DFT results

At the r2SCAN level, ZrSb (P6_3/mmc) (spin-unpolarized) shows an E_f of -0.80 eV per atom.